At the hybrid DFT (HSE06) level, ZrTiO4 (Pca2_1, orthorhombic) shows a volume of 10.8 Å³/atom. According to DFT (r2SCAN), BaNi2P2 (I4/mmm) has a volume of 18.4 Å³/atom. At the DFT (r2SCAN) level, Ta6O (Fddd, orthorhombic) shows a volume of 16.3 Å³/atom. At the HSE06+D3 level, MgZn2O3 (Cmc2_1, orthorhombic) shows a volume of 11.6 Å³/atom. According to r2SCAN+D4, TiSiTe (P4/nmm, tetragonal) has a volume of 20.3 Å³/atom. At the r2SCAN+rVV10 level, K2AgAu (Pmma, orthorhombic) shows a volume of 32.6 Å³/atom. At the HSEsol level, double half-Heusler Ti2FeNiSb2 (I-42d, tetragonal) shows a volume of 16.8 Å³/atom. At the r2SCAN+rVV10 level, PtHfS4 (P-3m1, trigonal) shows a volume of 20.6 Å³/atom.